First-principles data

When the (100) surface of Al5NP3As (Imm2) (3.8 Å film) is calculated with HSE12s, the computed band gap is 1.9 eV.
When ZrTaW4 (P63mc) is calculated with HISS, the computed band gap is 0.0 eV.
We ran HISS on a (100) film of BaMgAu2Zn (about 9 Å thick, with Pd for the outermost Au) and found that its computed band gap is 0.0 eV.
We ran r²SCAN on MgAs2 (Pna21) and found that its computed band gap is 1.4 eV.
We ran HSEsol on the (0 0 1) face of Cs2Po5 (C2/m) (10.6 Å thin film) and found that its computed band gap is 0.7 eV.
We ran GGA-PBEsol on the (11-20) face of ordered In0.25Ga0.75P0.75As0.25 (R3m) (7.9 Å thin film) and found that its computed band gap is 1.1 eV.
When the (100) surface of PdAu (Pmma) (4.7 Å film) is calculated with r2SCAN+SOC, the computed band gap is 0.0 eV.
When the (1 0 0) face of BaCaLa (P4/nmm) (7.8 Å thin film) is calculated with HSE, the computed band gap is 0.0 eV.
When Al3GaPSb3 (Pm) is calculated with HSE, the computed band gap is 0.5 eV.
When BeHg5Te6 (Cm) is calculated with BLYP, the computed band gap is 0.0 eV.
We ran LDA on the (11-20) face of InSnBi (P3m1) (8.5 Å thin film) and found that its computed band gap is 0.0 eV.
When the (1 0 0) face of Mg4NiO5 (C2/m) (12.8 Å thin film) is calculated with HSE, the computed band gap is 0.5 eV.
We ran HISS on a (11-20) film of GdB2 (about 8 Å thick, with Y for the outermost Gd) and found that its computed band gap is 0.0 eV.
When the (10-10) face of MgCuSb (P63mc) (3.7 Å thin film) is calculated with HSE, the computed band gap is 0.0 eV.
When ordered Ta0.5Nb0.5TiAl2 (I4/mmm) is calculated with BEEF-vdW, the computed band gap is 0.0 eV.
When ZrTi2SnSe8 (P2/m) is calculated with r2SCAN+D3(BJ), the computed band gap is 0.0 eV.
We ran r²SCAN on the (0 0 1) face of RhPt3In (Cmcm) (5.9 Å thin film) and found that its computed band gap is 0.0 eV.
We ran MS2 on HfTiNi2Si2 (Cm) and found that its computed band gap is 0.7 eV.
We ran PBEsol+D3(BJ) on Sr4Bi2O (I4/mmm) and found that its computed band gap is 0.9 eV.
We ran MS-PBEl on the (1 1 0) face of ordered Ge0.4Si0.6 (C2/c) (slab thickness 4.7 Å, H-passivated) and found that its computed band gap is 3.0 eV.
When the (1 0 0) face of copper monoxide (CuO) (I4/m) (10.3 Å thin film) is calculated with optPBE-vdW, the computed band gap is 0.0 eV.
We ran HSE03 on the (1 0 0) face of ordered Cd0.2Zn0.8O (I-4) (7.3 Å thin film) and found that its computed band gap is 2.1 eV.
We ran HSE on the (10-10) face of caesium calcium iodide (CsCaI3) (R-3c) (10.0 Å thin film) and found that its computed band gap is 4.8 eV.
We ran HSEsol on Mg3SSe2 (Immm) and found that its computed band gap is 2.8 eV.